{"compound": "DyFe2Al", "space_group": "P-3m1", "method": "r2SCAN+DMFT at 600 K with a fixed double counting", "remark": "4f levels left out", "light transmittance τv (metal film, thickness 10 nm, DMFT) [%]": 24, "Eg from paramagnetic DMFT optics [eV]": 0.0, "ratio of DMFT to DFT optical spectral weight up to 0.5 eV [%]": 93, "DMFT absorption coefficient at 5000 nm [per μm]": 25.0, "reflectivity at 5000 nm (DMFT) [%]": 82, "α_sol (flat surface, DMFT) [%]": 38.5}
{"compound": "Co3GaAl3", "space_group": "R-3m", "method": "r2SCAN+DMFT at 600 K with a fixed double counting", "light transmittance τv (metal film, thickness 10 nm, DMFT) [%]": 45, "Eg from paramagnetic DMFT optics [eV]": 0.0, "ratio of DMFT to DFT optical spectral weight up to 0.5 eV [%]": 99, "DMFT absorption coefficient at 5000 nm [per μm]": 35.5, "reflectivity at 5000 nm (DMFT) [%]": 89, "α_sol (flat surface, DMFT) [%]": 44.3}
{"compound": "Fe4Ni5", "space_group": "I4/mmm", "method": "r2SCAN+DMFT at 600 K with a fixed double counting", "light transmittance τv (metal film, thickness 10 nm, DMFT) [%]": 23, "Eg from paramagnetic DMFT optics [eV]": 0.0, "ratio of DMFT to DFT optical spectral weight up to 0.5 eV [%]": 61, "DMFT absorption coefficient at 5000 nm [per μm]": 34.6, "reflectivity at 5000 nm (DMFT) [%]": 87, "α_sol (flat surface, DMFT) [%]": 28.8}
{"compound": "ErZrMn4Si4", "space_group": "P4/mmm", "method": "r2SCAN+DMFT at 600 K with a fixed double counting", "remark": "4f levels left out", "light transmittance τv (metal film, thickness 10 nm, DMFT) [%]": 27, "Eg from paramagnetic DMFT optics [eV]": 0.0, "ratio of DMFT to DFT optical spectral weight up to 0.5 eV [%]": 55, "DMFT absorption coefficient at 5000 nm [per μm]": 23.4, "reflectivity at 5000 nm (DMFT) [%]": 81, "α_sol (flat surface, DMFT) [%]": 46.4}
{"compound": "Mn5GeSi2", "space_group": "Amm2", "method": "r2SCAN+DMFT at 600 K with a fixed double counting", "light transmittance τv (metal film, thickness 10 nm, DMFT) [%]": 31, "Eg from paramagnetic DMFT optics [eV]": 0.0, "ratio of DMFT to DFT optical spectral weight up to 0.5 eV [%]": 101, "DMFT absorption coefficient at 5000 nm [per μm]": 24.6, "reflectivity at 5000 nm (DMFT) [%]": 82, "α_sol (flat surface, DMFT) [%]": 48}
{"compound": "TiFe6Ga6", "space_group": "Immm", "method": "r2SCAN+DMFT at 600 K with a fixed double counting", "light transmittance τv (metal film, thickness 10 nm, DMFT) [%]": 22, "Eg from paramagnetic DMFT optics [eV]": 0.0, "ratio of DMFT to DFT optical spectral weight up to 0.5 eV [%]": 68, "DMFT absorption coefficient at 5000 nm [per μm]": 25.6, "reflectivity at 5000 nm (DMFT) [%]": 81, "α_sol (flat surface, DMFT) [%]": 43.2}
{"compound": "MnFe4Si3", "space_group": "Im-3m", "method": "r2SCAN+DMFT at 600 K with a fixed double counting", "light transmittance τv (metal film, thickness 10 nm, DMFT) [%]": 19, "Eg from paramagnetic DMFT optics [eV]": 0.0, "ratio of DMFT to DFT optical spectral weight up to 0.5 eV [%]": 41, "DMFT absorption coefficient at 5000 nm [per μm]": 14.8, "reflectivity at 5000 nm (DMFT) [%]": 72, "α_sol (flat surface, DMFT) [%]": 45.9}
{"compound": "filled skutterudite LaFe4As12", "space_group": "Im-3", "expt.": "band gap 0 eV (a metal, no gap)", "method": "r2SCAN+DMFT at 600 K with no U on the anions and a fixed double counting", "light transmittance τv (metal film, thickness 10 nm, DMFT) [%]": 16, "Eg from paramagnetic DMFT optics [eV]": 0.0, "ratio of DMFT to DFT optical spectral weight up to 0.5 eV [%]": 81, "DMFT absorption coefficient at 5000 nm [per μm]": 12.9, "reflectivity at 5000 nm (DMFT) [%]": 68, "α_sol (flat surface, DMFT) [%]": 48.4}